Computed values

compound & symmetry & system & functional & remark & result \\
\hline
gaseous CH2ClCH2Cl & - & name: 1,2-dichloroethane & binary-encounter-Bethe (BEB) theory on G0W0 levels//ωB97X-D3(BJ) & not checked against measurements & total electron impact ionisation cross-section at 12 eV 0.145 Å²; total electron impact ionisation cross-section at 15 eV 1.47 Å²; total electron impact ionisation cross-section at 20 eV 4.27 Å²; total electron impact ionisation cross-section at 30 eV 8.31 Å²; total electron impact ionisation cross-section at 50 eV 11.6 Å²; total electron impact ionisation cross-section at 70 eV 12.2 Å² \\
clean Si0.5Ge0.5(100)-p(2×2) with buckled dimers & - & etch step NF3(g) → F (on 1 Si) + NF2 (on 1 Ge) (NF3 breaking its N-F bond), lateral cell size: 1.22 nm² & r2SCAN+rVV10 & one random arrangement of the alloy & μ⊥(TS) − μ⊥(initial surface) per cell, positive toward the vacuum 0.14 e Å; TS Hirshfeld charge (reacting Si atom) 0.09 e; TS Hirshfeld charge (reacting N atom) 0.24 e; TS Hirshfeld charge (reacting F atom) -0.07 e; change in surface-normal dipole per cell with products adsorbed vs. the pre-reaction surface (outward positive) -0.41 e Å \\
MgO & Fm-3m & Sc on Mg's site next to a vacancy of Mg, charge +2, spin 3/2, about C2v symmetry, nucleus: O with 5 Mg at 2.09 to 2.20 Å, 2.97 Å from the atom with the most spin, mean of 2 alike & PBEsol on HSE06 geometries & - & ¹⁷O Fermi contact term -7.58 MHz; uniaxial hyperfine constant b of the oxygen-17 nucleus (A∥ = a + 2b) -16.2 MHz; ¹⁷O quadrupolar coupling constant CQ -5.38 MHz; Voronoi spin population of the atom 0.426 electrons \\
SiF3CH3 on the Si-terminated (110) surface of Mo5Si3 & - & - & rev-vdW-DF2 & this method missed its lab check & E_ads (negative if bound) -0.31 eV; E_form using CH4, SiH4, HF and H2 gases as references -4.17 eV \\